Computed values

| Crystal | Space group | Case | Functional | Result |
|---|---|---|---|---|
| CaPd2GaGe | P4/nmm, tetragonal | - | r²SCAN | length of lattice vector a 4.177 Å; lattice parameter c 10.69 Å; volumetric mass density 7.036 g/cc; mean nearest-neighbour distance 2.643 Å; shortest interatomic contact 2.476 Å |
| V4CrCo | P4/mmm, tetragonal | point defect O_i[0], 24-atom cell | r²SCAN | electronic density of states near the Fermi level (within about 0.4 eV) 0.920 states/eV per atom |